First-principles data

formula	functional	remark	result
hexagonal YB2(10-11) contact on ferroelectric orthorhombic ZrO2(100)	r2SCAN+rVV10 with HSE06 band edges	this method failed a lab check: a barrier's change between two metals on one substrate	Schottky barrier to the conduction band 1.03 eV; Schottky barrier to the valence band 4.47 eV
orthorhombic ScGe2(010) contact on tetragonal Sr3Ti2O7(001)	r2SCAN+rVV10 with HSE06 band edges	this method failed a lab check: a barrier's change between two metals on one substrate	Schottky barrier to the conduction band 0.0585 eV; Schottky barrier to the valence band 3.39 eV
ZrSiO4(100) with an In(101) overlayer	r2SCAN+rVV10 with HSE06 band edges	-	Schottky barrier to the conduction band 1.67 eV
fcc Cu(100) contact on orthorhombic Ca2Ge(001)	r2SCAN+rVV10 with HSE06 band edges	this method failed a lab check: a barrier's change between two metals on one substrate	Schottky barrier to the conduction band 0.508 eV; Schottky barrier to the valence band 0.187 eV
monolayer WS2/Pd(110) interface	r2SCAN+rVV10 with HSE06 band edges	this method failed a lab check: a barrier's change between two contacts, against spectra	Schottky barrier to the conduction band 1.04 eV; Schottky barrier to the valence band 1.03 eV
P63/mmc Ti(0001) on Fm-3m SrS(100), fit 2	r2SCAN+rVV10 with HSE06 band edges	this method failed a lab check: a barrier's change between two metals on one substrate	Schottky barrier to the conduction band 0.0587 eV; Schottky barrier to the valence band 3.36 eV
tetragonal FeNi(001) contact on cubic CsPbF3(100)	r2SCAN+rVV10 with HSE06 band edges	this method failed a lab check: a barrier's change between two metals on one substrate	Schottky barrier to the conduction band 1.59 eV; Schottky barrier to the valence band 1.18 eV
cubic LaRu2(111) contact on β-Mg2V2O7(001)	r2SCAN+rVV10 with HSE06 band edges	this method failed a lab check: a barrier's change between two metals on one substrate	Schottky barrier to the conduction band 0.389 eV; Schottky barrier to the valence band 3.83 eV
fcc Au(111) contact on monoclinic Lu2SiO5(11-1)	r2SCAN+rVV10 with HSE06 band edges	this method failed a lab check: a barrier's change between two metals on one substrate	Schottky barrier to the conduction band 3.40 eV; Schottky barrier to the valence band 3.11 eV
W on CdZnTe2(110)	r2SCAN with HSE06 band edges	this method failed a lab check: a barrier's change between two contacts on one III–V crystal; this method failed a lab check: a barrier's change between two nitrides or other such compounds on Si or Ge	Schottky barrier to the conduction band 0.271 eV; Schottky barrier to the valence band 1.21 eV
oP10-CrB4(101) contact on cubic ZnAl2O4(100)	r2SCAN+rVV10 with HSE06 band edges	this method failed a lab check: a barrier's change between two metals on one substrate	Schottky barrier to the conduction band 2.08 eV; Schottky barrier to the valence band 3.96 eV
P6/mmm VB2(10-12) on F-43m AlSb(110)	r2SCAN+rVV10 with HSE06 band edges	this method failed a lab check: a barrier's change between two metals on one substrate	Schottky barrier to the conduction band 1.00 eV; Schottky barrier to the valence band 0.553 eV
hexagonal WC(10-10) contact on tetragonal Cu2ZnGeSe4(001)	r2SCAN+rVV10 with HSE06 band edges	this method failed a lab check: a barrier's change between two metals on one substrate	Schottky barrier to the conduction band 0.389 eV; Schottky barrier to the valence band 0.406 eV
CaO(001) with a Pt(001) overlayer	r2SCAN+rVV10 with HSE06 band edges	-	Schottky barrier to the conduction band 3.33 eV
P63/mmc RhTe(10-10) on Pnnm PtO2(100)	r2SCAN+rVV10 with HSE06 band edges	this method failed a lab check: a barrier's change between two metals on one substrate	Schottky barrier to the conduction band 0.969 eV; Schottky barrier to the valence band 1.14 eV
δ-NbN(100) contact on cubic ScNiSb(100)	r2SCAN+rVV10 with HSE06 band edges	this method failed a lab check: a barrier's change between two metals on one substrate	Schottky barrier to the conduction band 0.118 eV; Schottky barrier to the valence band 0.242 eV
antiperovskite Ti3AlN(110) contact on pyrochlore Ca2Nb2O7(110)	r2SCAN+rVV10 with HSE06 band edges	this method failed a lab check: a barrier's change between two metals on one substrate	Schottky barrier to the conduction band 0.463 eV; Schottky barrier to the valence band 2.46 eV
hexagonal TaB2(0001) contact on tetragonal AlGaAs2(112) [zincblende (110)]	r2SCAN+rVV10 with HSE06 band edges	this method failed a lab check: a barrier's change between two metals on one substrate	Schottky barrier to the conduction band 0.471 eV; Schottky barrier to the valence band 1.28 eV
P4/mmm TiAl(110) on I41/amd ZrSiO4(100)	r2SCAN+rVV10 with HSE06 band edges	this method failed a lab check: a barrier's change between two metals on one substrate	Schottky barrier to the conduction band 1.54 eV; Schottky barrier to the valence band 4.95 eV
α2-Ti3Al(10-10) contact on tetragonal NbO2(100)	r2SCAN+rVV10 with HSE06 band edges	this method failed a lab check: a barrier's change between two metals on one substrate	Schottky barrier to the conduction band 0.457 eV; Schottky barrier to the valence band 1.06 eV
P4/nmm Ta2Se(001) on P-3m1 SnSe2(0001)	r2SCAN+rVV10 with HSE06 band edges	this method failed a lab check: a barrier's change between two metals on one substrate	Schottky barrier to the conduction band 0.181 eV; Schottky barrier to the valence band 1.09 eV
fcc Al(100) contact on zircon-type HfSiO4(101), coincidence cell 3	r2SCAN+rVV10 with HSE06 band edges	this method failed a lab check: a barrier's change between two metals on one substrate	Schottky barrier to the conduction band 2.97 eV; Schottky barrier to the valence band 4.32 eV
BaO-terminated BaTiO3(001) with a CuZn(110) overlayer	r2SCAN+rVV10 with HSE06 band edges	-	Schottky barrier to the conduction band 1.36 eV
monolayer GaSe/RuAl(110) interface	r2SCAN+rVV10 with HSE06 band edges	this method failed a lab check: a barrier's change between two contacts, against spectra	Schottky barrier to the conduction band 0.986 eV; Schottky barrier to the valence band 2.00 eV
D03 Fe3Si(111) contact on fluorite CaF2(111)	r2SCAN+rVV10 with HSE06 band edges	this method failed a lab check: a barrier's change between two metals on one substrate	Schottky barrier to the conduction band 2.47 eV; Schottky barrier to the valence band 7.02 eV
I4/mmm Mn2Au(001) on Fd-3m Si(111)	r2SCAN+rVV10 with HSE06 band edges	this method failed a lab check: a barrier's change between two metals on one substrate	Schottky barrier to the conduction band 0.682 eV; Schottky barrier to the valence band 0.433 eV
cubic NiAl(110) contact on orthorhombic MoO3(100)	r2SCAN+rVV10 with HSE06 band edges	this method failed a lab check: a barrier's change between two metals on one substrate	Schottky barrier to the conduction band 0.141 eV; Schottky barrier to the valence band 3.06 eV
C15 MgCu2(111) contact on α-AlAsO4(0001)	r2SCAN+rVV10 with HSE06 band edges	this method failed a lab check: a barrier's change between two metals on one substrate	Schottky barrier to the conduction band 0.782 eV; Schottky barrier to the valence band 5.45 eV
cubic RuAl(100) contact on monoclinic ZnSiO3(110), coincidence cell 2	r2SCAN+rVV10 with HSE06 band edges	this method failed a lab check: a barrier's change between two metals on one substrate	Schottky barrier to the conduction band 2.26 eV; Schottky barrier to the valence band 3.29 eV
P63/mcm Ta5N6(0001) on P-3m1 La2O3(0001)	r2SCAN+rVV10 with HSE06 band edges	this method failed a lab check: a barrier's change between two metals on one substrate	Schottky barrier to the conduction band 1.07 eV; Schottky barrier to the valence band 4.21 eV
P42/mnm TaO2(100) on P-3m1 ZrSe2(0001)	r2SCAN+rVV10 with HSE06 band edges	this method failed a lab check: a barrier's change between two metals on one substrate	Schottky barrier to the conduction band 0.186 eV; Schottky barrier to the valence band 0.660 eV
KTaO3(110) with a Pt(001) overlayer	r2SCAN+rVV10 with HSE06 band edges	-	Schottky barrier to the conduction band 0.439 eV